## bare m-HfO2(-111) surface, surface Hf atom (bonded to 6 O, and to O of the adsorbate; 0.8 Å below the adsorbate-free surface's top heavy atom) beside adsorbed atomic O, coverage 0.76 per nm²
r2SCAN ΔSCF on r2SCAN+rVV10 geometries results
remark: its lab check passed, but had no case like this; less sure for a transition metal in a compound
core-level Hf 4f7/2 binding-energy shift (relative to the substrate's own line): -0.09 eV
initial-state part of the Hf 4f7/2 shift (relative to the substrate's own line): -0.26 eV
final-state (screening) part of the Hf 4f7/2 shift (relative to the substrate's own line): 0.17 eV